Computed values

α-cristobalite SiO<sub>2</sub>(101) slab terminated by 2.4 Me3SiO and 2.4 OH groups per nm² of surface, N atom (in a molecule with no bond to the surface; bonded to 3 C; one of 2 alike) of intact adsorbed 1,3-dimethylimidazol-2-ylidene, coverage 0.61 × 10¹⁴ cm⁻² / HSE06 ΔSCF on r²SCAN+rVV10 geometries (remark: its lab check passed, but had no case like this; one of several forms of this termination) / N 1s BE (vs. E<sub>vac</sub> of the adsorbate-free surface, one-point calibration to experiment): 405.95 eV
initially adsorbate-free TiN(100) slab with F added at an areal density of 1.4 nm⁻², recoil ejection of TiF from the surface, single trajectory, recoil energy 8.762 eV, whole TiF group kicked along the outward surface normal, 5 Ti–N bonds to the surface, group's Ti atom 1.83 Å below the topmost atom, 0.71 nm² cell, 0 K / r²SCAN molecular dynamics / ΔPE at 149.82 fs: 7.79 eV
TaSi<sub>2</sub> (P6<sub>2</sub>22), migration of the O interstitial, fastest direction, in the (001) plane, at 1 bar O<sub>2</sub>, assuming a dilute solution and no compound formation / RPBE + harmonic transition-state theory on rescaled r²SCAN geometries and vibrations (remark: not checked against measurements; reaching this path from the most stable site may cost more) / log₁₀ of the permeability Φ (atoms m⁻¹ s⁻¹) at 100 °C: 5.9 / log₁₀ of the permeability Φ (atoms m⁻¹ s⁻¹) at 400 °C: 11.2 / log₁₀ of the permeability Φ (atoms m⁻¹ s⁻¹) at 800 °C: 13.7
WCl<sub>5</sub> adsorbed on the clean Cu(100) surface, associative (non-dissociative) adsorption at 0.99 nm⁻² / r²SCAN+rVV10 (remark: this method missed its lab check) / ΔE<sub>ads</sub> (negative means binding): -3.43 eV
tetragonal PbTiO<sub>3</sub>, Sc<sub>Pb</sub> center / DFT-r2SCAN / unpaired-electron count n<sub>unp</sub> at a net charge of +1: 0.0 / unpaired-electron count n<sub>unp</sub> at a net charge of 0: 1
2H-MoSe<sub>2</sub> (P6<sub>3</sub>/mmc), vanadium substituting for Mo / r²SCAN+rVV10 with HSE06 band edges (remark: a further charge may be stable; this method missed its lab check) / highest thermodynamically stable charge state: 0.00 e / minimum stable charge state: -1 e
gas-phase dissociative ionization e⁻ + CoCp(NMe3) → Co(NMe3) + Cp⁺ + 2 e⁻ / r²SCAN-D4//ωB97X-D3(BJ) (remark: not checked against measurements) / thermodynamic energy threshold E<sub>thr</sub> at 0 K: 11.74 eV
amorphous InGaZnO<sub>4</sub> with 6.9 OH groups/nm², Al atom (in AlCl; bonded to Cl, and to 3 O of the surface) of the adsorbed product of the step O-H* + O-AlCl2* → (O)2AlCl* + HCl (earlier: AlCl3 monomer binds at O-H and loses Cl as HCl), coverage 0.86 × 10¹⁴ cm⁻² / PBEsol ΔSCF on r²SCAN+rVV10 geometries (remark: not checked against measurements; one small patch, and a learned potential made the glass; the surface is metastable, as it has a lower form; the product may have lower forms) / Al 2p3/2 CLS relative to Al coordinated to 3 Cl in an isolated AlCl<sub>3</sub> molecule: -4.17 eV
SiO<sub>2</sub> on the polar planes of SiC (4H polytype), C atom (bonded to 4 Si at 1.86 to 1.91 Å; 3.1 Å from the defect's centre; 3.8 Å into the 4H-SiC from the interface at the Si face (0001) of 4H-SiC) at a C vacancy (charge +2; 6.4 Å into the 4H-SiC from the interface at the Si face (0001) of 4H-SiC) in a stack / r²SCAN ΔSCF on HSE06 geometries (remark: atoms' shifts narrowly missed their lab check; one small model of the interface) / C 1s core-level shift (CLS) referenced to the same atom in the defect-free cell: 0.90 eV
theta-Al<sub>2</sub>O<sub>3</sub>, (Ga<sub>Al</sub>–H<sub>i</sub>) defect complex, charge 0, spin 1/2, on the Al site with 4 O at a mean 1.77 Å, about C1 symmetry, nucleus: H with 1 O at 1.49 Å, part of the defect and with the most spin / r²SCAN on HSE06 geometries (remark: this charge is never the stable one) / isotropic hyperfine constant a of the ¹H nucleus: 911 MHz / ¹H anisotropic hyperfine constant b (A∥ = a + 2b): 8.45 MHz / Voronoi atomic spin population ρ: 0.508 electrons
Si(100)(2×1)-H, one H per dimer atom, with F substituted for H at 6.8 nm⁻², one impact of a neutral 25 eV Ar atom, θ = 0°, impact point 0.1 Å from the uppermost Si atom, impact parameter 0.59 Å to an F at +1.5 Å and 0.10 Å to an Si at 0 Å relative to the top, T<sub>s</sub> = 0 K, depth positive below the highest host atom, negative above / r²SCAN molecular dynamics (remark: one trajectory, not a mean) / ΔPE at 1.2 fs: -0.01 eV / ΔPE at 7.1 fs: 0.13 eV / ΔPE at 13.1 fs: 1.78 eV / ΔPE at 19.7 fs: 8.13 eV / ΔPE at 21.3 fs: 8.52 eV / ΔPE at 30.3 fs: 2.40 eV
sphalerite-type GaN with Cr occupying 16.7% of the cation sublattice, zero pressure, one Ga<sub>40</sub>Cr<sub>8</sub>N<sub>48</sub> SQS / DFT (LDA) (remark: not checked against measurements) / a lattice parameter: 4.451 Å
intermediate along the protonolysis pathway IrCl3(g) + N2H4(g) → Ir(NH2NH)Cl2(g) + HCl(g), triplet, whose only reacting bonds are the old H-N and the new Ir-N / ωB97M-V//ωB97X-D3(BJ) (remark: not checked against measurements; strong spin-orbit coupling is left out) / ΔH(298 K) relative to separated reactants: -63.5 kJ/mol
cleavage of the Si–Si bond in the Si cluster model Si(SiH<sub>3</sub>)(OH)<sub>2</sub>-SiH<sub>3</sub> by aqueous HF<sub>2</sub>⁻, 1 M etchant, 2 more waters treated explicitly, associative channel / DLPNO-CCSD(T)/CBS//B3LYP-D4 plus ωB97M-V/SMD solvation (remark: this method missed its lab check; the change with temperature is unreliable) / log10(k<sub>Eyring</sub>/s⁻¹) per bond at 80 °C with 1 mol/L etchant: 2.7
amorphous TiSi2O6, reaction Ti-O + NH3 → Ti-NH2 + H-O of one molecule with one Ti-O bond, at one 1.82 Å bond picked for a low transition state, with the attacked Ti bonded to 4 O, and the leaving O to 2 Ti at an angle of 131° to the bond / rev-vdW-DF2 on r²SCAN+rVV10 geometries (remark: not checked against measurements; a learned potential made the glass; the search is unsure in glasses with a metal) / pre-reactive complex energy relative to the separated reactants (free molecule and empty glass): -0.86 eV
excess Mo atom in non-crystalline TeO<sub>2</sub>, q = 0, average of the lowest-energy sites of the cells / DFT-r2SCAN (remark: this method missed its lab check; a learned potential made the glass) / nearest-neighbor distance of Mo: 1.75 Å